When the C40 NbSi2(0001) / 7 atomic planes of N-terminated rock-salt TiN(111) / C40 NbSi2(0001) junction (stacking sequence from the bottom, 3:7:3 surface-cell match, coherency strain at most 3.3%, relative azimuthal rotation of close-packed rows between neighbours 17° then 17°) is calculated with RPBE (remark: the same calculation in r2SCAN missed its lab check; an idealized interface), the work of adhesion of the top NbSi<sub>2</sub> on TiN is 2.05 J/m^2.

When the fcc Ir(111) / 2 atomic planes of hcp Ru(0001) / fcc Ir(111) junction (listed from the bottom up, strained by up to 0.4%, close-packed rows parallel, the two leads aligned) is calculated with DFT-PBEsol (remark: the same calculation in r2SCAN missed its lab check; an idealized interface), the work of adhesion W<sub>ad</sub> at the Ru/upper Ir interface is 5.88 J/m^2.